DFT results

compound & symmetry & system & method & near-Fermi-level density of states (DOS, window half-width ≈ 0.4 eV) [states/eV per atom] \\
\hline
Ta$_{2}$WS$_{5}$Se & Cm, monoclinic & P$_\text{S}$ (site 3 of 3), substituted fraction x = 1/20 & r2SCAN+D3(BJ) & 0.512 \\
SnSi$_{3}$C & Imm2, orthorhombic & Ge$_\text{C}$ (next to 4 Sn), substituted fraction x = 1/10 & r2SCAN+SOC & 0.075 \\